Calculated properties

| Crystal | Symmetry | System | Functional | Remark | Result |
|---|---|---|---|---|---|
| Cu2SiS3 | - | (010)-oriented slab, ≈11-Å-thick layer, indices in the ordered crystal's lattice basis | HSEsol | - | EA 4.18 eV |
| AgCuAl2Se4 | I-42m | (100) surface, 8.4 Å film | DFT-HSE06 | - | EA 4.65 eV |
| Sn3Ti2Se10 | C2/m, monoclinic | freestanding sheet, 2-layer-thick film | rVV10 | doubtful: the cells may differ in a second way, such as a distortion that only some of them made, so their differences needn't come from the stated change | DOS near E_F (about ±0.2 eV) 0.264 states/eV per atom |
| Al4CuPt3Ca2 | P-4m2, tetragonal | neutral point defect Ca_Pt (5-fold site), 30-site supercell | HSE12 | - | DOS near E_F (about ±0.4 eV) 0.347 states/eV per atom |
| GaAlBAs3 | Imm2 | (100) surface, 7.5 Å film | DFT (LDA) | doubtful: the gap is so narrow that the bands may be crossed or inverted | computed E_g (direct) 0.702 eV |
| TiZrB4(11-20) surface | P6/mmm, hexagonal | 9.3 Å slab | DFT (LDA) | - | DOS near E_F (about ±0.2 eV) 0.483 states/eV per atom |
| InCu3 | I4/mmm, tetragonal | - | BEEF-vdW | - | DOS near E_F (about ±0.2 eV) 0.267 states/eV per atom |
| Al3Ga3PAs5 | P1, triclinic | point defect Si_As (site 2 of 5), 1-in-10 replacement | MS1 | doubtful: it includes the strain energy of another functional's geometry | substitutional energy 2.15 eV |
| InLaCa2SeS3 | Pm, monoclinic | - | DFT-HSE06 | - | effective mass of electrons 0.53 m_e |
| orthorhombic ZrCaO3 | - | point defect Pb_Ca, 1-in-8 replacement | DFT-HSE06 | - | computed largest spacing between adjacent energy levels near the Fermi level 4.645 eV; computed E_LUMO − E_HOMO 4.645 eV |
| 4H-NbSe2 | - | point defect Cd_Nb (site 3 of 3), 1-in-12 replacement | r²SCAN+D3(BJ) | - | DOS near E_F (about ±0.4 eV) 0.659 states/eV per atom |
| Au3Pd12Mo | P4/mmm, tetragonal | point defect Li_Au (site 2 of 2), 1-in-6 replacement | DFT-PBEsol | - | lattice parameter a 3.897 Å; cell length c 15.66 Å; average nearest-neighbor distance at the 12-coordinate dopant site 2.757 Å; relative change in volume per atom -0.822 % |
| Fe2Mn4GeSi | P-4m2, tetragonal | neutral point defect Fe_Si, 32-site supercell | DFT-PBEsol | doubtful | DOS near E_F (about ±0.4 eV) 0.779 states/eV per atom; spin polarization near the Fermi level 58.32 %; total spin magnetic moment of the cell 20.08 μ_B; max. atomic spin moment m_s 2.494 μ_B |
| AlY3O | R-3m, rhombohedral | - | HISS | - | DOS near E_F (about ±0.4 eV) 0.540 states/eV per atom |
| Co4IrAl | F-43m, cubic | - | DFT-PBEsol | - | DOS near E_F (about ±0.4 eV) 1.233 states/eV per atom; spin polarization near the Fermi level -58.78 %; max. atomic spin moment m_s 1.547 μ_B |
| SiSSe | Cmmm | Te substituting for Se, 1 in 16 | r²SCAN+D3(BJ) | - | lattice parameter a 8.557 Å; lattice parameter b 9.980 Å; cell length c 3.522 Å; average nearest-neighbor distance at the 2-coordinate dopant site 2.489 Å; relative change in volume per atom 1.289 % |
| Ba2PbF6 | Immm | (001) surface, 19.2 Å film | MACE-MPA-0 (machine-learned potential) | - | surface energy per unit area 0.53 J/m^2 |
| Cu3Na2RbP2 | R-3m, rhombohedral | neutral point defect P_i, 32-atom supercell, elemental reference states | r²SCAN+SOC | doubtful: it includes the strain energy of another functional's geometry | ΔE_f 1.77 eV |
| Bi3Ga2AlCd3Te3 | Cm, monoclinic | - | r²SCAN+SOC | - | computed electronic band gap 0.00 eV |
| RuNbTa | Fmm2, orthorhombic | - | optB86b-vdW | - | computed electronic band gap 0.00 eV |
| Hf4AlP | I422 | (100) surface, 16.3 Å film | MS1 | - | WF 3.12 eV |
| Mn5Si3-type Zr5Si3 | P63/mcm, hexagonal | - | DFT (LDA) | - | DOS near E_F (about ±0.4 eV) 0.547 states/eV per atom |
| monoclinic NbYO4 | - | point defect Ni_Nb, 1-in-4 replacement | DFT-r2SCAN | - | total spin magnetic moment of the cell 1 μ_B; max. atomic spin moment m_s 0.321 μ_B |
| AlAu3Pd4 | I4/mmm, tetragonal | neutral point defect Au_Al, 32-site supercell | r²SCAN+SOC | - | DOS near E_F (about ±0.4 eV) 0.461 states/eV per atom |